Computed values

- amorphous gallium zinc oxide with an atomic Ga:Zn ratio of 5:1, O atom (bonded to 2 Ga and 1 Zn; 2.78 Å from the defect) at an O vacancy (charge +2; the missing O was bonded to 2 Ga and 1 Zn; nearest metals Zn at 2.1 Å, Ga at 2.4 Å, Ga at 2.6 Å, Ga at 2.9 Å and Ga at 3.2 Å): HSE06 on r2SCAN geometries (remark: such values missed their lab check; a learned potential made the glass) quadrupole coupling C_Q of ¹⁷O 6.74 MHz
- clean (110) surface of tungsten, band of the symmetric Si-C stretch of CH3 bonded to Si and W (one mode per cell) at the reacting site after the step SiMe3(NMe2) → SiMe3* + NMe2*, A_cell = 1.1 nm²: rev-vdW-DF2 (remark: such values missed their lab check in r2SCAN+rVV10; the product may have lower forms) harmonic wavenumber 576 cm-1
- alpha-quartz SiO2, K_i–B_Si complex, charge +1, spin 1/2, about C1 symmetry, nucleus: B with 3 O at 1.35 to 1.38 Å, part of the defect, 2.79 Å from the atom with the most spin: r2SCAN on HSE06 geometries quadrupole coupling eQVzz/h of ¹¹B 3.28 MHz, net spin on the atom (in its Voronoi cell) 0.000 electrons
- gas-phase oxidative addition Rh(EtCp) + H2O → RhH(EtCp)(OH): transition-state theory with Eckart tunneling on CCSD(T)//ωB97X-D3(BJ) (remark: the same calculation in ωB97M-V missed its lab check on rates; needs a change of spin, so may be far slower; another path, which needs no crossing of spins, may set the rate; may be far slower at low pressure; its basis overbinds saddles with such heavy atoms, so the barrier is probably too low) log10 of the rate constant in cm³ molecule⁻¹ s⁻¹ (100 °C, singlet path, high-pressure limit) -14.8, log10 of the rate constant in cm³ molecule⁻¹ s⁻¹ (200 °C, singlet path, high-pressure limit) -14.7, log10 of the rate constant in cm³ molecule⁻¹ s⁻¹ (300 °C, singlet path, high-pressure limit) -14.6, log10 of the rate constant in cm³ molecule⁻¹ s⁻¹ (400 °C, singlet path, high-pressure limit) -14.5